Computed values

## SiGe5N8 [Pm, no. 6], +0.8% biaxial strain in the (001) plane
DFT-r2SCAN results
longest distance from Si to its first shell of neighbours: 1.790 Å
strain normal to the (001) plane: -0.671 %

## Pt2GeSi [Pmc21, no. 26], -1% biaxial strain in the (001) plane
DFT-PBEsol results
longest distance from Si to its first shell of neighbours: 2.942 Å
strain normal to the (001) plane: 1.113 %

## TaWSi4 [C2/m, no. 12], -3% uniaxial strain along [100]
DFT-PBE results
longest distance from Si to its first shell of neighbours: 2.729 Å
mean transverse strain: 0.612 %

## Sc2TiSiO7 [Cm, no. 8], +0.5% uniaxial strain along [100]
DFT-PBEsol results
longest distance from Si to its first shell of neighbours: 1.668 Å
mean transverse strain: -0.189 %

## SiSn [Cm, no. 8], -0.75% biaxial strain in the (001) plane
DFT-r2SCAN results
longest distance from Si to its first shell of neighbours: 2.608 Å
strain normal to the (001) plane: 0.497 %

## WTiSi2 [Pm], -0.8% uniaxial strain along [100]
DFT-PBEsol results
longest distance from Si to its first shell of neighbours: 2.667 Å
mean transverse strain: 0.222 %

## TbNi4Si [Cmmm, no. 65], -1% biaxial strain in the (001) plane
DFT-PBE results
longest distance from Si to its first shell of neighbours: 2.382 Å
strain normal to the (001) plane: 0.733 %

## Mo2RuCoSi2 [Pmmm], +1.2% biaxial strain in the (001) plane
DFT-PBE results
longest distance from Si to its first shell of neighbours: 2.990 Å
strain normal to the (001) plane: -1.185 %